Simulation summary

[HSE06 hybrid DFT] single O vacancy near where noncrystalline Al2O3 meets the (11-20) face of ZnO, depth in a-Al2O3 = 0.5 Å, relative to interface 1 (remark: one site in one model; shallow levels aren't counted; a lower structure may be missing): thermodynamically stable charge state for all Fermi levels in the ZnO gap = 2 e